* cubic Sc2O3 [Ia-3], Mg on Sc's site next to interstitial H, charge 0, C1 symmetry: PBEsol at r²SCAN's lattice H-O bond distance at the defect site 1.038 angstrom, H···O distance from the defect H atom to the nearest acceptor it points toward 1.563 angstrom, Mg-H bond distance at the defect site 2.033 angstrom